First-principles data

HISS gives SrMgZnGa2 in I-4m2 a min. optical phonon freq. at Γ (imag. as negative) of 96.80 cm⁻¹.
PET-MAD-S 1.6+D3(BJ) (machine-learned potential) predicts that Hf2S3Se in C2/m has a min. optical phonon freq. at Γ (imag. as negative) of 43.26 cm⁻¹.
DFT (r2SCAN) gives In4GaAs2P3 in R3m a min. optical phonon freq. at Γ (imag. as negative) of 36.21 cm⁻¹ and a κph(300 K) perpendicular to the c axis of 19.12 W/mK.
DFT (PBEsol) predicts that Cd2PbSe2S2 in Fmm2 has a min. optical phonon freq. at Γ (imag. as negative) of 52.58 cm⁻¹.
DFT (r2SCAN) gives ZrTe in P-6m2 (uniaxial [11-20] strain of +1.5%, laterally clamped) a min. optical phonon freq. at Γ (imag. as negative) of 191.9 cm⁻¹.
vdW-DF-cx predicts that HfNb3Zn4 in I4/mmm has a min. optical phonon freq. at Γ (imag. as negative) of 70.72 cm⁻¹.
MACE-MPA-0 (machine-learned potential) predicts that Zr6InGa2N3 in C2/m has a min. optical phonon freq. at Γ (imag. as negative) of 75.58 cm⁻¹.
DFT (r2SCAN) predicts that BiSeO in I4/mmm (under an applied pressure of 2 GPa) has a min. optical phonon freq. at Γ (imag. as negative) of 52.81 cm⁻¹.